{"formula": "NbSSe", "sg": "P3m1, trigonal", "xc": "PBE+D3(BJ)", "cell length a [Å]": 3.369, "cell parameter along the c axis [Å]": 24.40}
{"formula": "Co3Ga", "sg": "P63/mmc, hexagonal", "xc": "DFT-PBEsol", "cell length a [Å]": 5.005, "cell parameter along the c axis [Å]": 4.048, "ρ_calc [g/cm^3]": 9.323, "mean nearest-neighbor separation [Å]": 2.483, "min. internuclear distance [Å]": 2.480}
{"formula": "palladium", "case": "substitutional Co dopant (Co_Pd), 1 in 27", "xc": "DFT-PBEsol", "cell length a [Å]": 3.864, "mean distance between the dopant and its 12 nearest neighbours [Å]": 2.700, "per-atom volume change ΔV/V_0 [%]": -0.677}
{"formula": "Al3PAs2", "sg": "P3m1", "case": "Ge substituting for P, under +1.2% of biaxial strain in the (0001) plane ({111} on the underlying cubic axes), 1 in 4", "xc": "DFT-PBEsol", "cell length a [Å]": 4.015, "cell parameter along the c axis [Å]": 9.720, "mean distance between the dopant and its 4 nearest neighbours [Å]": 2.468, "per-atom volume change ΔV/V_0 [%]": 0.712}